At the r2SCAN with a full core hole level, an O atom (neighbours Ga at 1.88 Å (which has 4 O), Ga at 1.92 Å (3 O), Zn at 1.98 Å (4 O), Zn at 2.19 Å (4 O); 2.12 Å from the defect) at an O vacancy (charge 0; the missing O was bonded to 1 In, 1 Ga and 1 Zn; nearest metals Ga at 1.5 Å, Zn at 1.8 Å, In at 1.8 Å, In at 3.4 Å and Zn at 3.4 Å) in a-InGaZnO4 model prepared by cooling at 3 K/ps (1 eV broadening, energy scale calibrated to ZnO's measured peak) (remark: such values missed their lab check; a learned potential made the glass) shows a photon energy at which the O K-edge absorption cross section first reaches 0.25 Mb of 532.28 eV, an O K-edge absorption centroid position in the 528–548 eV window of 538.55 eV, an O K-edge XAS peak position (1st of 3 peaks) of 535.2 eV, an O K-edge photoabsorption peak location (no. 2 of 3) of 537.6 eV and an O K-edge XANES peak position (peak 3 of 3) of 540.2 eV.
At the RPBE-D3//r2SCAN+rVV10 level, C2H4 adsorbed on Si(111), with one CH3 on each top Si atom (coverage 0.87 per nm², intact) (remark: not checked against measurements; at best metastable, as a reacted form is lower in r2SCAN+rVV10) shows an Ead (negative values indicate attraction to the surface) of -0.15 eV.
At the r2SCAN level, a single interstitial Pb atom in a-InGaZnO4 (charge +2, mean over cells) (remark: a learned potential made the glass) shows a Bader charge on the lead (Pb) atom at the migration transition state of 1.40 e, a M_tot at the migration TS of 0 Bohr magnetons, a first-neighbor distance of Pb at the saddle point for migration of 2.21 angstrom and a host strain energy at the saddle point of the hop of 4.85 eV.
According to optB88-vdW//r2SCAN+rVV10, the reaction Mo(CO)6 → Mo(CO)5* + CO at a full inhibitor layer of acetic acid (bound by AcOH + OH* → C2H3O2* + H2O; 3.4 per nm²), less one molecule per cell, on amorphous SiO2 surface with an OH density of 4.1 nm⁻² (1.45 nm² cell) (remark: not checked against measurements; one patch of a glass that a learned potential made; the slab has a lower form) has a ΔE‡ relative to the separated reactants of 0.51 eV, a ΔE‡ (from the adsorbed state) of 1.28 eV, a transition-state destabilization by the inhibitor (positive if raised), inhibited minus uninhibited surface at their respective best sites of 0.36 eV, a final-state energy with products adsorbed, relative to reactants at infinite separation of 0.22 eV and an overall reaction energy, separated reactants to separated products of 0.47 eV.
According to HSE06 ΔSCF on r2SCAN+rVV10 geometries, a C atom (bonded to 2 H, C and Ga; C-C 1.53 Å, C-Ga 2.00 Å) of intact adsorbed GaEt3 on clean m-HfO2(-111) (coverage 0.76 per nm²) (remark: not checked against measurements) has a core-level C 1s binding-energy shift (relative to C bonded to 2 H, C and Ga in gaseous GaEt3) of -0.79 eV.
At the PBEsol level, Cu in Fm-3m, no. 225 (in biaxial tension in (110), equal strains in the plane, free along its normal) (remark: past the first instability in r2SCAN) shows an average in-plane true stress at 20% biaxial strain of 25.9 GPa, an average in-plane true stress at 22% biaxial strain of 25.9 GPa, an average in-plane true stress at 24% biaxial strain of 25.7 GPa and an average in-plane true stress at 26% biaxial strain of 25.2 GPa.
According to rev-vdW-DF2, Mo(HN(CH3)2)(N(CH3)2)2(NH2) adsorbed on Mo/N-terminated β-Mo2N(001) has a Bader charge on the adsorbate (net) of -0.50 e, a ΔΦ (after minus before adsorption) at one adsorbate per 1.62 nm² of -1.24 eV and a highest harmonic wavenumber of the adsorbate of 3431 cm-1.
At the r2SCAN level, the B-doped Σ13 (510)[001] symmetric tilt grain boundary of bcc Mo (1.32 solute atoms per nm²) (remark: this method missed its lab check) shows a min. E_seg, E(most stable segregation site) − E(most stable site in bulk Mo) of -3.96 eV.
At the PBEsol ΔSCF on r2SCAN+rVV10 geometries level, a surface N atom (bonded to 3 H and Al; donating 2 H bonds to N, donating an H bond to O; 0.1 Å below the adsorbate-free surface's top heavy atom) beside reacted acetic acid (split into C2H3O2 (with no bond to the surface) and H (on N)) on AlN(0001) with 75% NH2 and 25% NH3 on the top-layer Al sites (coverage 1.00 per nm²) (remark: its lab check passed, but had no case like this; the slab has an unscreened polarization field; the slab's own field lowers the top's lines by roughly 0.55 eV against the substrate's; other products may be lower) shows a N 1s binding energy (referenced to the vacuum level of the adsorbate-free surface, calibrated to one measured line) of 402.90 eV and a N 1s binding energy shift relative to the substrate peak of 2.05 eV.
At the rev-vdW-DF2 level, the reaction AlH(hfac)* → Al(hfac)* + H* on Al-terminated θ-CuAl2(001) (hfac: hexafluoroacetylacetonate) (remark: this method missed its lab check; the saddle has no imaginary mode on a rigid slab) shows an intrinsic activation energy of the surface step, from the adsorbed reactant of 1.02 eV.
According to RPBE//rev-vdW-DF2, the reaction Co(tmeda)Cl2* + H* → Co(tmeda)Cl* + HCl* on Co/Si-terminated CoSi(100) (tmeda: tetramethylethylenediamine) (remark: this method puts whole depositions too far uphill) has a ΔE_rxn (species adsorbed separately) of 0.96 eV.
According to PBEsol + harmonic transition-state theory on rescaled r2SCAN geometries and vibrations, H migration by the interstitial mechanism in W2C in P-31m (no tunneling, in the fastest direction, within the (001) plane, under 1 bar of H2, as if the solution stayed dilute and no compound formed) (remark: not checked against measurements; reaching this path from the most stable site may cost more) has a log10 permeability in atoms/(m·s) at 100 °C of 7.5, a log10 permeability in atoms/(m·s) at 400 °C of 12.5 and a log10 permeability in atoms/(m·s) at 800 °C of 14.9.
According to RPBE ΔSCF on r2SCAN+rVV10 geometries, a C atom (bonded to H and 2 C, and to Ru of the surface; one of 3 alike) of intact adsorbed pyridine on clean RuAl(110) (coverage 1.00 per nm²) (remark: not checked against measurements) has a core-level C 1s binding-energy shift (relative to C bonded to H and 2 C in gaseous pyridine, 1.39 and 1.39 Å from its heavy neighbours, after adding the adsorbate-free surface's work function) of -2.13 eV.
At the rev-vdW-DF2 level, cyclo[C(CH2CH3)CH2CH2CHCH](ads) on Ru(10-15) (remark: this method missed its lab check) shows a formation energy w.r.t. CH4(g) + H2(g) of 3.92 eV.
According to harmonic transition-state theory on rev-vdW-DF2, the elementary step SiH3OC(CH3)(CHC(CH3)(O))* → SiH2OC(CH3)(CHC(CH3)(O))* + H* over the Ni/Si-terminated NiSi(111) slab (remark: this method missed its lab check on barriers; the barrier may be too low, as DFT didn't follow the whole path) has a log₁₀(k_−1/s⁻¹), reverse step, per site with θ = 1 for each reacting adsorbate, T = 300 °C of 2.6 and a log₁₀ of the surface reaction probability per collision from the gas phase at 300 °C of 0.0.
According to r2SCAN+rVV10, wurtzite Al0.75Sc0.25N alloyed with Ga at 8.33% of the cation sites (stress-free, one quasi-random Al32Sc12Ga4N48 cell, single domain) has a clamped-ion piezoelectric coefficient e33 of -0.55 C/m2, an e33, ionic part of 2.67 C/m2 and a clamped-ion elastic constant C33 of 390 GPa.
At the LDA on r2SCAN+rVV10 geometries level, a short-circuited TaC(111)/Al0.67Sc0.33N(0001)/TaC(111) capacitor with a wurtzite film and C-terminated electrodes (8 cation planes thick, ordered alloy with zigzag chains of the rarer cation, rock-salt TaC strained to fit the film, abrupt single-domain model) (remark: the same calculation in r2SCAN+rVV10 missed its lab check; includes any change in the interface's bonding) shows a change in electron Schottky barrier height on polarization reversal (P away from minus toward the electrode) of -0.35 eV.
At the HSE06 on r2SCAN+rVV10 geometries level, O-deficient, Cd-doped monoclinic Hf0.5Zr0.5O2 (P21/c), 6.25% of cation sites holding Cd and 3.12% of O sites empty for charge neutrality (stress-free, one quasi-random Hf15Zr15Cd2O62 cell) (remark: not checked against measurements) shows an energy referenced to the polar Pca21 structure of -61.3 meV per formula unit.